When MoNiN2 (P63/mmc, No. 194) is calculated with r2SCAN meta-GGA, the rigidity modulus is 73 GPa and the modulus of elasticity is 199 GPa.

When Cr5La5O14 (C2, No. 5) is calculated with r2SCAN+U, the formation enthalpy is -3.10 eV atom⁻¹.